At the r²SCAN+rVV10 level, the reaction C(CH3)3* → H* + CH2C(CH3)2(g) (β-hydride elimination; the group's β H atom goes to the Si atom that bore the alkyl) at the two atoms of one dimer (Si-C(CH3)3 and Si-H) on hydrogen-passivated (2×1) reconstruction of the silicon (001) surface, outside the reaction site (2.36 nm² simulation cell) shows an interatomic distance of the newly created H-Si bond in the reaction product of 1.49 Å.